- Si(111), with one CH3 on each top Si atom, one impact of a neutral 50 eV Ar atom, incident along the normal, aimed at a point 0.1 Å from the highest Si atom, on a line that passes 0.96 Å from H 2.3 Å above the top and 0.99 Å from H 2.3 Å above the top, slab at 0 K: r²SCAN molecular dynamics (remark: one trajectory, not a mean) final KE of the retained atoms (t = 318 fs) 9.68 eV, change in potential energy ΔU at the end of the trajectory, t = 318 fs 26.15 eV, energy extracted by the damping forces emulating the rest of the solid over the whole 318 fs run 13.60 eV
- wurtzite AlN (P63mc), O on N's site next to O on N's site, charge -2, C1 symmetry, atom: the defect's O with the longer distance to its nearest Al, with 3 Al as neighbours: r2SCAN single-atom spring constant k_max along the stiffest direction with all other atoms clamped 32.3 eV/Å², on-site force constant along the intermediate principal axis (all other atoms fixed) 20.0 eV/Å², lowest eigenvalue of the single-atom Hessian (all other atoms frozen) 8.00 eV/Å²
- V_N near the Si₃N₄/GaN(11̄00) interface, 3-coordinate site (bonded to Si) in a-Si₃N₄, 1.3 Å away from interface 2, electron chemical potential at the GaN VBM, N₂ molecules as reservoir: r2SCAN (remark: one site in one model; not checked against measurements) E_f (q = 0) 3.43 eV
- Ga-Zn-O in the amorphous phase (Ga:Zn at. ratio 1:1), O atom (neighbours Ga at 1.81 Å (which has 4 O), Zn at 1.91 Å (4 O), Zn at 1.96 Å (4 O); 2.28 Å from the defect) at an O vacancy (charge +2; the missing O was bonded to 2 Ga and 1 Zn; nearest metals Ga at 2.0 Å, Ga at 2.1 Å, Zn at 2.1 Å, Ga at 2.2 Å and Ga at 3.2 Å): r²SCAN with a full core hole (remark: such values missed their lab check; a learned potential made the glass; includes a lasting rearrangement of the glass) O K-edge XANES onset shift (same atom, with defect minus without) -0.98 eV, shift of the intensity-weighted mean energy of the O K-edge absorption vs. the same atom with the defect absent 0.12 eV
- β-Ga₂O₃, (In_Ga–Zn_Ga) defect complex, charge 0, spin 1/2, on the Ga site with 4 O at a mean 1.84 Å and the Ga site with 6 O at a mean 2.00 Å, about Cs symmetry, nucleus: Ga with 6 O at 1.88 to 2.10 Å, 4.35 Å from the atom with the most spin, mean of 2 alike: r²SCAN on HSE06 geometries spin density integrated over the atom's Voronoi cell 0.000 electrons
- amorphous oxide with a metal composition of In:Ga:Zn = 5:1:3, In atom (bonded to 5 O; to 6 O without the defect; 3.72 Å from the defect) at interstitial H (charge -1; as a hydroxyl; nearest metals Zn at 2.3 Å, In at 2.6 Å, Ga at 2.8 Å, In at 2.9 Å and Zn at 3.0 Å): LAK on r²SCAN geometries (remark: such values missed their lab check, which had only other elements; a learned potential made the glass; it may ionize in a larger cell; metals trap two of the electrons, and in HSE06 such forms are almost never as stable as charge +1) ¹¹⁵In NQCC (C_Q) -280 MHz
- TS1 for In-N cleavage of In(NH₂)₂(NH₃)-NHIn(NH₂)₂(NH₃) (InN cluster model) by aqueous F⁻, 3 further explicit waters, etchant at 1 mol/L, a path on which the metal first binds the new group; at this point: In-F forms: B3LYP-D4/C-PCM In–N distance to the leaving group 2.277 Å, magnitude of the imaginary vibrational frequency 82 cm⁻¹, In···F distance for the bond being formed 2.853 Å, entering group–reaction centre–leaving group angle 93 degrees
- Ge–Si oxidation by HO₂⁻(aq) in SiGe modeled as the Ge(SiH₃)(OH)F-SiH₃ cluster, extra explicit H2O: 3, etchant: 1 mol/L, path: alternative to lowest found, mechanism: multistep oxidation: ωB97M-V/C-PCM//B3LYP-D4 (remark: this method missed its lab check; rough, as a constrained structure stands in for a saddle; ωB97M-V's barriers for Ge and SiGe are far above those from measured etch rates) Gibbs free energy of activation ΔG‡ at 25 °C for the greatest climb from the reactants or any previously reached minimum 49.8 kJ/mol
- amorphous oxide with a metal composition of In:Ga:Zn = 1:2:1, Ga atom (bonded to 4 O and 1 H; to 4 O without the defect; 1.75 Å from the defect) at an O vacancy with one H 3.9 Å away (charge -1; as H on metal; the missing O was bonded to 1 In, 2 Ga and 1 Zn; the metals nearest to the vacant site are Ga at 1.8 Å, In at 2.0 Å, In at 2.2 Å, Zn at 2.5 Å and In at 3.2 Å): r2SCAN (remark: such values missed their lab check; a learned potential made the glass; the structure isn't a minimum in HSE06; metals trap two of the electrons, and in HSE06 such forms are almost never as stable as charge +1) ⁷¹Ga quadrupolar coupling constant C_Q 11.6 MHz, EFG asymmetry parameter η 0.57
- amorphous In-Ga-Zn oxide (In:Ga:Zn = 2:1:1), O atom (bonded to 4 In at 2.12 to 2.24 Å), defect-free, quenched sample 8: HSE06 on r²SCAN geometries (remark: such values missed their lab check; a learned potential made the glass) ¹⁷O QCC (C_Q) -2.44 MHz
- Ru(10-10) with 1.1 F per nm² on its terrace, etch step *RuF3 + *F → RuF4(g) (the Ru is an adatom, and takes F from the terrace), 0.92 nm² cell: transition-state theory on RPBE//r²SCAN+rVV10 (remark: not checked against measurements; a higher saddle may lie on the way; its electronic state is in doubt; r2SCAN+rVV10's magnetism here may be an artefact; the initial surface has a lower form; the products lie above the transition state) log10(k/s⁻¹) for barrier crossing at 25 °C 10.5, log10(k/s⁻¹) for barrier crossing at 250 °C 11.4, log10(k/s⁻¹) for barrier crossing at 600 °C 11.9
- Zr (P63/mmc), K on Zr's site: r2SCAN (remark: not checked against measurements) dissolution energy of K, referenced to bulk K 3.39 eV
- amorphous Ga-Zn oxide (Ga:Zn = 1:5), O atom (bonded to 1 Ga and 2 Zn; to 1 Ga and 3 Zn without the defect; 3.68 Å from the defect) at interstitial H (charge +1; as a hydroxyl; nearest metals Zn at 2.6 Å, Zn at 2.6 Å, Zn at 2.7 Å, Zn at 3.1 Å and Ga at 3.4 Å): r2SCAN (remark: such values missed their lab check; a learned potential made the glass; includes a lasting rearrangement of the glass; the sign means little, as η is near 1) ¹⁷O QCC (C_Q) -3.92 MHz, EFG asymmetry parameter η 0.96
- amorphous In-Zn oxide (In:Zn = 1:2), O atom (bonded to 1 In and 2 Zn; 3.68 Å from the defect) at an O vacancy holding one H (charge -1; as H on metal; the missing O was bonded to 2 In and 2 Zn; nearest metals Zn at 1.9 Å, In at 2.1 Å, In at 2.3 Å, Zn at 2.7 Å and Zn at 3.2 Å): r2SCAN (remark: such values missed their lab check; a learned potential made the glass; it may ionize in a larger cell; metals trap two of the electrons, and in HSE06 such forms are almost never as stable as charge +1) ¹⁷O QCC (C_Q) 4.90 MHz, EFG asymmetry parameter η 0.11
- ScAl7N8 (Cm), Mn on Al's site, an ordered alloy, on the 2a site with 4 N neighbours at a mean 1.91 Å: DD-RSH-CAM (remark: this method missed its lab check) q_min (lowest stable charge state) -1 e
- Ge (Fd3̄m), ordered alloy with Be substituting for 1 of 16 Ge atoms, F4̄3m Ge₁₅Be simulation cell, zero net charge: RPBE average lattice constant a (per host unit cell) 5.750 Å
- zincblende Si₀.₅Ge₀.₅, (Sn_Ge–Vac_Si) defect complex, an ordered alloy, charge -1, spin 1/2, about Cs symmetry, nucleus: Ge with 3 Si at 2.40 to 2.46 Å and 1 Sn at 2.94 Å, 3.75 Å from the atom with the most spin: r²SCAN on HSE06 geometries (remark: sensitive to the k-mesh) spin density integrated over the atom's Voronoi cell -0.030 electrons
- cyclo[CCCH₂CH₂CCHCH₂CH₂]* on Ir(100): rev-vdW-DF2 Bader charge on the adsorbate (net) -0.45 e, work function shift on adsorption at 1 adsorbate per 1.19 nm² -1.20 eV, top harmonic vibrational frequency of the adsorbed species 2997 cm⁻¹
- wurtzite GaN (P6₃mc), (Cd_Ga–Fe_Ga) defect complex, charge 0, spin 2, about C1 symmetry, nucleus: N with 3 Ga at 1.95 to 1.97 Å and 1 Fe at 1.96 Å, 1.96 Å from the atom with the most spin: HSE06 isotropic hyperfine parameter A_iso of ¹⁴N 7.05 MHz, ¹⁴N anisotropic hyperfine constant b (A∥ = a + 2b) 1.40 MHz, e²Qq/h (¹⁴N) -0.70 MHz, EFG asymmetry parameter η 0.43, spin density integrated over the atom's Voronoi cell 0.165 electrons, s-orbital spin population in the atom's PAW sphere 0.011 electrons
- cluster of 4 Sn atoms on the bare RuAl(110) surface, energetically preferred 3D or upright adsorption geometry: PBEsol minimum Sn–Sn distance within the cluster 2.91 Å, closest contact with a surface Ru atom 2.53 Å, sum of the Bader charges of the cluster atoms 0.49 e, sum of the Hirshfeld spin moments of the cluster atoms 0.0 Bohr magnetons, adhesion energy relative to the free cluster frozen in its supported geometry (positive = bound) 9.07 eV
- shorted MIM structure with TiN(001) plates and a (001)-oriented P4mm KNbO₃ insulator, 17 cation planes thick, ending in KO, rock-salt TiN strained to fit the film, started as one domain, polarity named as it started: r²SCAN+rVV10 (remark: not checked against measurements) average out-of-plane polar cation–anion displacement in the bulk 0.14 Å
- In-Zn-O in the amorphous phase (In:Zn at. ratio 1:1), O atom (of a hydroxyl; neighbours In at 2.19 Å (which has 5 O), In at 2.27 Å (6 O), In at 2.29 Å (6 O); H at 0.987 Å; 0.99 Å from the defect) at interstitial H (charge +1; as a hydroxyl; nearest metals In at 2.6 Å, In at 2.7 Å, In at 2.8 Å, Zn at 3.0 Å and In at 3.1 Å), spectral broadening 1 eV, measured ZnO peak used as the energy calibration standard: r²SCAN with a full core hole (remark: such values missed their lab check; a learned potential made the glass) oxygen K-edge photoabsorption onset (defined by σ reaching 0.25 Mb) 533.04 eV, center of mass of the O K-edge XAS spectrum between 528 and 548 eV 539.41 eV, location of the 1st of 3 maxima in the O K-edge absorption cross-section 534.6 eV, position of the 2nd of 3 oxygen K-edge absorption peaks 536.8 eV, E_peak (O K-edge absorption, peak 3 of 3) 540.7 eV
- β-Si₃N₄(0001) slab capped with 6.0 OH/nm² and 6.0 NH/nm², etch step (*N)2(*NH)Si(OH) + HF(g) + H2O(g) → (*N)(*NH)SiF(OH) + *NH + H2O(g) (HF breaking the Si-N back bond (to *N), with H2O as the proton's relay), computational cell spanning 1.50 nm² in the surface plane: HSE06-D3(BJ)//r²SCAN+rVV10 with a CCSD(T) cluster correction (remark: not checked against measurements; a better way to the gas may need less; the surface is metastable, as it has a lower form) E_des of the gaseous product 0.49 eV
- amorphous oxide with a metal composition of In:Ga:Zn = 1:4:1, O atom (bonded to 2 In and 1 Ga at 1.83 to 2.11 Å), no defects, quench #6: HSE06 on r²SCAN geometries (remark: such values missed their lab check; a learned potential made the glass) ¹⁷O QCC (C_Q) 4.92 MHz